First-principles data

At the transition-state theory on optB88-vdW//r2SCAN+rVV10 level, the reaction HfCp(NMe2)3 → Hf(C5H5)(NMe2)2* + NMe2* (HfCp(NMe2)3 = (cyclopentadienyl)tris(dimethylamido)hafnium) at a full inhibitor layer of butyl(dimethylamino)dimethylsilane (bound by SiMe2(nBu)(NMe2) → SiC8H20N* + ½ H2; 2.0 per nm²), less one molecule per cell, on clean tungsten (110) surface (surface cell area 1.48 nm², p = 10 Pa) (remark: not checked against measurements; from a constrained structure, not a true saddle; the top may be a constrained point on the way into the layer; with estimated vibrations) shows a decadic logarithm of the rate coefficient in s⁻¹ for reaction out of the adsorbed state at 250 °C of -2.0.